When Te-site As in Rb2KTeH (P4/mmm) (1/8 substitution) is calculated with hybrid DFT (HSE06), the a is 5.602 angstrom, the lattice constant c is 5.420 angstrom, the mean distance between the dopant and its 12 nearest neighbours is 3.899 angstrom and the volumetric strain based on volume per atom is -0.341 %.
We ran DFT (r2SCAN) on a thin film exposing the (110) face of MgZrZn2 (approx. thickness 12 Å, Li instead of the outermost Mg) and found that its density of states N(E) averaged over approximately E_F ± 0.2 eV is 0.558 states/eV per atom.
We ran DFT (r2SCAN) on In-site Lu in roquesite (CuInS2) (1/8 substitution) and found that its substitutional energy is -2.84 eV.
When the neutral As vacancy (site 3 of 3) in In6PAs5 (R3) (48-atom supercell) is calculated with DFT (r2SCAN), the theoretical largest eigenvalue gap in the neighborhood of the Fermi level is 0.807 eV and the theoretical HOMO-LUMO gap is 0.000 eV.
We ran PET-OMAD-S (machine-learned potential) on K4InBrCl4 (Cm) and found that its formation energy per atom is -1.71 eV atom⁻¹.
We ran DFT (r2SCAN) on the neutral Al vacancy (site 2 of 5) in ordered Ga0.375Al0.625As0.875Sb0.125 (Cm) (32-atom cell, μ_i = μ_i(pure element)) and found that its formation energy E_f is 3.70 eV.
We ran HSEsol on MoW3Cr9 (R3m) and found that its theoretical energy band gap is 0.00 eV.
We ran DFT (r2SCAN) on substitutional Cd in diamond cubic Si (Fd-3m) (1/54 substitution) (remark: doubtful: the moment doesn't fit the electron count, so bands are partly filled on this k-mesh) and found that its net μ_spin per cell is 1.25 μB and its maximum local spin moment is 0.088 μB.